Computed values

| Crystal | Symmetry | Case | Theory | Remark | Result |
|---|---|---|---|---|---|
| monoclinic zirconium oxide | P21/c | interstitial hydrogen atom paired with calcium substituting for zirconium (H_i–Ca_Zr), charge 0, spin 1/2, about C1 symmetry, nucleus: Zr with 7 O at 2.05 to 2.32 Å, 2.14 Å from the atom with the most spin | PBEsol on HSE06 geometries | this charge is never the stable one | quadrupole coupling eQVzz/h of ⁹¹Zr 22.3 MHz; net spin on the atom (in its Voronoi cell) -0.006 electrons |
| ordered Hf0.5Zr0.5O2 | Pc | manganese substituting for hafnium (Mn_Hf), polar orthorhombic phase, Hf and Zr in alternate (001) planes, charge 0, spin 3/2, about C1 symmetry, nucleus: Zr with 7 O at 2.03 to 2.31 Å, 3.38 Å from the atom with the most spin | r2SCAN on HSE06 geometries | not checked against measurements | quadrupole coupling eQVzz/h of ⁹¹Zr -25.7 MHz |